Calculated properties

Within MVS, TaGe in P213 is found to have a N(E) within ~0.2 eV of EF of 0.258 states/eV per atom. Within RPA@r²SCAN, orthorhombic FeSnSi2 in Cmcm is found to have a ΔEf of 0.1 eV atom⁻¹. trigonal TiMn2Se6 in P-3m1 was studied in rev-vdW-DF2, where its theoretical electronic band gap equals 0.0 eV. Within MACE-MPA-0 (machine-learned potential), tetragonal ZrCuGe in P4/nmm is found to have a B0 of 115 GPa.